crystal & symmetry & system & theory & remark & result \\
\hline
Ruddlesden-Popper Ba$_{2}$PbO$_{4}$ & No. 139 & at 10 GPa & PET-OMat-S (machine-learned potential) & without LO-TO splitting & ω$_{max}$(Γ) 644 cm⁻¹ \\
Pd$_{3}$Ni$_{4}$ & No. 160 & non-spin-polarized & DFT (PBEsol) & doubtful & N(E) within ~0.4 eV of E$_{F}$ 1.948 states/eV per atom \\